formula	symmetry	system	theory	remark	result
ordered KMgP0.5As0.5	No. 99	-	HSE06	-	computed bandgap energy 2.21 eV
Zn4CuPd	No. 12	-	r2SCAN+D3(BJ)-ATM	-	density of states within about 0.2 eV of the Fermi energy 0.260 states/eV per atom
GaCa2Sr	No. 99	-	optPBE-vdW	-	density of states within about 0.2 eV of the Fermi energy 0.848 states/eV per atom; mean magnitude of the group velocity on the Fermi surface 3.396 10⁵ m/s
ordered Ba0.5Sr0.5BiBS4	No. 8	-	PBEsol	doubtful	average electron effective mass 0.51 mₑ
Al3In2NiY3	No. 189	-	PBEsol	-	V/N 20.8 Å³/atom
YVOSe2	C2/m	-	PBEsol+SOC	-	computed bandgap energy 0.00 eV
BGe2P	No. 122	-	PBEsol	-	second-order elastic constant C33 188.4 GPa; second-order elastic constant C44 98.39 GPa; highest Gamma-point phonon wavenumber of the calculated cell 669.5 cm⁻¹; Poisson's ratio from the Hill-averaged bulk and shear moduli 0.193; Vickers hardness (empirical model) 12.45 GPa; isotropic aggregate VP 6.816 km/s
CrHfAs2	P-3m1	+1% biaxial strain in the (0001) plane	HSE06	-	computed bandgap energy 0.00 eV
BiSrAsO6	No. 149	-1.2% equibiaxial strain in (0001)	PBEsol	-	E_strain 3.500 meV atom⁻¹; average of the two in-plane principal stresses (tension taken as positive) -3.324 GPa
IrSbP	No. 14	-	mTASK	-	computed direct gap Eg,dir 1.282 eV
InCu2Sn4	R-3m	-	r2SCAN	without LO-TO splitting	ω_max(Γ) 151 cm⁻¹
MnWV4	I-4m2	-	SCAN	doubtful: it includes the strain energy of another functional's geometry	mixing energy relative to WV2 and MnV2 in the Fd-3m structure 35.65 meV atom⁻¹
Li2Ca2SeTeF2	No. 99	-	vdW-DF3-opt2	-	V/N 18.2 Å³/atom
ordered ZrTiGe0.5Si0.5	No. 99	-1% equibiaxial strain in (001)	PBEsol+DMFT	-	largest persistent d-electron local moment in the paramagnet 0.297 μ_B; maximum instantaneous local moment of a d shell 1.656 μ_B; effective mass enhancement 1.243
TiHf2Se6	No. 164	constrained to the Hf2TiS6 lattice	r2SCAN+D3(BJ)	-	density of states within about 0.2 eV of the Fermi energy 0.129 states/eV per atom
GaInNAs	No. 26	-	PBEsol	-	E_form -0.16 eV atom⁻¹
PtScP	No. 216	-	TM	-	computed bandgap energy 0.28 eV
HgNaRb2F6	No. 225	constrained to the Rb2NaZnF6 lattice	r2SCAN	-	mean distance to the closest neighbouring atom 2.267 Å; average nearest-neighbor distance at the 6-coordinate Hg site 2.121 Å
EuSb2O4I	No. 123	-	MACE-MPA-0 (machine-learned potential)	without LO-TO splitting	ω_max(Γ) 470 cm⁻¹
AgCNS	No. 15	at 8 GPa	PBEsol	-	longest center-to-vertex distance in the C coordination polyhedron 1.169 Å; relative volume variation -18.56 %
SnAuLa	No. 186	+1% equibiaxial strain in (0001)	r2SCAN	without LO-TO splitting	ω_max(Γ) 147 cm⁻¹
RhAgRb2H6	No. 164	-4.5% equibiaxial strain in (0001)	r2SCAN	-	E_strain 10.84 meV atom⁻¹; average of the two in-plane principal stresses (tension taken as positive) -2.624 GPa
SrBaAsBr	No. 160	-	r2SCAN	-	lowest zone-center optical phonon frequency (negative if imaginary) 55.63 cm⁻¹; average lattice thermal conductivity at room temperature 1.223 W/m·K; in-plane (⊥ c) lattice thermal conductivity at room temperature 1.482 W/m·K; c-axis component of the lattice thermal conductivity tensor at room temperature 0.704 W/m·K; mean κ_lat of the monoisotopic crystal at room temperature 1.227 W/m·K
TlIrBe4	No. 216	-	LDA	-	V/N 10.7 Å³/atom
HfZrAl4	F-43m	-	SCAN	-	E_form -0.53 eV atom⁻¹
PtRbO6Cl	No. 149	uniaxial [0001] strain of -0.5%	r2SCAN	without LO-TO splitting	ω_max(Γ) 749 cm⁻¹
GaFe3Si2	No. 191	-1.6% equibiaxial strain in (0001)	PBEsol	-	V/N 12.7 Å³/atom
cobalt distannide	No. 140	-	r2SCAN	-	ρab (phonon-limited, 300 K) 10.32 uOhm cm; phonon-limited resistivity along the c axis at room temperature 21.45 uOhm cm; electron-phonon coupling strength λ 0.236; electron mean free path at room temperature 12.43 nm
Pt4VMnZr2	No. 65	-	PET-OMat-S (machine-learned potential)	-	lowest zone-center optical phonon frequency (negative if imaginary) 81.50 cm⁻¹
ordered Mg0.4Cd0.2Zn0.4Te	No. 119	-	LDA	-	E_form -0.55 eV atom⁻¹
MgNi2Al	P4/mmm	+0.75% uniaxial strain along [110]	AM05	-	lowest zone-center optical phonon frequency (negative if imaginary) 172.6 cm⁻¹
MgAs2O6	No. 162	uniaxial [11-20] strain of -2.4%	PBEsol	without LO-TO splitting	ω_max(Γ) 739 cm⁻¹